{"formula": "MnTiCl6", "sg": "R-3", "case": "+3.38% shear strain between [11-20] and [0001]", "xc": "DFT-HSE06", "calculated bandgap energy [eV]": 2.7}
{"formula": "HfPtSi", "sg": "P-62m", "xc": "DFT-HSE06", "calculated bandgap energy [eV]": 0.0}
{"formula": "MnFe3", "sg": "P4/mmm", "xc": "PBEsol+DMFT", "calculated bandgap energy [eV]": 0.0}
{"formula": "Mg8SnSi3O16", "sg": "Pm", "xc": "DFT-HSE06", "calculated bandgap energy [eV]": 5.4}
{"formula": "Ga2Al2NP3", "sg": "P3m1", "case": "-1.5% uniaxial strain along [0001]", "xc": "B3PW91", "calculated bandgap energy [eV]": 1.5}
{"formula": "VW8", "sg": "I4/mmm", "case": "+1.8% shear strain between [100] and [001]", "xc": "BEEF-vdW", "calculated bandgap energy [eV]": 0.0}
{"formula": "Ga6AlBN4As4", "sg": "P1", "case": "(001)-plane biaxial strain: -1.5%", "xc": "vdW-DF2", "calculated bandgap energy [eV]": 0.0}
{"formula": "lanthanum monosilicate", "sg": "C2/c", "case": "(001)-plane biaxial strain: +1.5%", "xc": "AM05", "calculated bandgap energy [eV]": 4.2, "measured": "La2SiO5 (P21/c): optical gap = 4.94 eV (undoped, indirect-allowed Tauc plot, diffuse reflectance)"}
{"formula": "VTaSiC3", "sg": "P3m1", "case": "[1-100] axis strained uniaxially by -1%", "xc": "v2-sregTM", "calculated bandgap energy [eV]": 0.0}
{"formula": "sodium titanium disulfide", "sg": "P-3m1", "case": "pressure: 5 GPa", "xc": "revTPSS", "calculated bandgap energy [eV]": 0.0}
{"formula": "SrBiFeNbO6", "sg": "R3", "xc": "DFT-HSE06", "calculated bandgap energy [eV]": 2.5}
{"formula": "MnFe8Pt3", "sg": "P2/m", "xc": "OFR2", "remark": "not the ground state", "calculated bandgap energy [eV]": 0.0}
{"formula": "RbSbSeTe", "sg": "R3m", "xc": "DFT-HSE06", "calculated bandgap energy [eV]": 1.3}
{"formula": "La2Zr2O7", "sg": "Fd-3m", "case": "+2.4% biaxial strain in the (111) plane", "xc": "DFT-HSE06", "calculated bandgap energy [eV]": 5.6}
{"formula": "K2CuAuCl6", "sg": "I4/mmm", "case": "+1.5% biaxial strain in the (001) plane", "xc": "DFT-HSE06", "calculated bandgap energy [eV]": 1.3}
{"formula": "Re5In", "sg": "Cmmm", "xc": "DFT-HSE06", "calculated bandgap energy [eV]": 0.0}
{"formula": "AsSb2Se4", "sg": "R-3m", "case": "using the AsSb2Te4 cell parameters", "xc": "r2SCAN+rVV10", "calculated bandgap energy [eV]": 0.0}
{"formula": "ordered Ta0.5Nb0.5S2", "sg": "P2/m", "xc": "HSE06+D3(BJ)", "calculated bandgap energy [eV]": 0.0}
{"formula": "3R-LaCuO2", "case": "(10-10)-plane biaxial strain: -1.6%", "xc": "DD-r2SCANH+SOC", "calculated bandgap energy [eV]": 4.3}
{"formula": "NbPt", "sg": "Pnma", "xc": "DFT-r2SCAN", "calculated bandgap energy [eV]": 0.0, "measured": "NbPt (phase not stated): band gap = 0 eV (a metal, no gap)"}
{"formula": "MnTaSe3", "sg": "P21/m", "case": "pressure: 1 GPa", "xc": "PBEsol+DMFT", "calculated bandgap energy [eV]": 0.0}
{"formula": "Mo4MnGaSe8", "sg": "F-43m", "case": "(111)-plane biaxial strain: -1%", "xc": "PBEsol+DMFT", "calculated bandgap energy [eV]": 0.0}
{"formula": "CBr3F3Ge", "sg": "C2/m", "case": "pressure: 2 GPa", "xc": "ωB97X", "calculated bandgap energy [eV]": 9.6}
{"formula": "Ir2NiCuAl6", "sg": "Amm2", "case": "pressure: 2.5 GPa", "xc": "DFT-PBEsol", "calculated bandgap energy [eV]": 0.0}